Computed values

AlGaIn6P2Sb6 [No. 44]
functional: r²SCAN
energy of mixing from In3GaPSb3 and In3AlPSb3 in the Amm2 structure: 0.261 meV/atom